Simulation summary

HISS gives oxygen-vacancy–chlorine complex near the amorphous SiO2/amorphous InGaZnO4 interface (model no. 2) (0.5 Å into the amorphous InGaZnO4 from interface 2) (remark: one site in one model; shallow levels aren't counted; includes a wider rearrangement of the stack) a q for E_VBM ≤ EF ≤ E_CBM in a-InGaZnO4 of 1 e.